Computed values

Crystal & Symmetry & System & Method & Remark & Result \\
\hline
diamond cubic silicon & - & substitutional niobium (Nb$_{Si}$), net charge: -1, number of unpaired electrons: 2 & r2SCAN meta-GGA & - & direction-independent on-site spring constant k of niobium 13.7 eV/Å² \\
3C-SiC & F-43m & Nb on Si's site, charge +1 & DFT (PBEsol) & from a small supercell, whose images affect the defect strongly & direction-independent on-site spring constant k of niobium 29.0 eV/Å² \\
MgO & Fm-3m & Nb on Mg's site, neutral, 3 unpaired electrons & r2SCAN meta-GGA & - & direction-independent on-site spring constant k of niobium 23.3 eV/Å² \\
indium gallium zinc oxide & No. 160 & niobium substitutional on zinc (Nb$_{Zn}$), ordered host, defect in charge state +3 & r2SCAN meta-GGA & - & on-site spring constant k$_{min}$ of niobium in the most compliant direction 35.7 eV/Å²; intermediate principal value of the onsite force-constant tensor Φ$_{ii}$ of the niobium atom 44.2 eV/Å²; Nb self-force constant along the stiffest principal axis 44.2 eV/Å² \\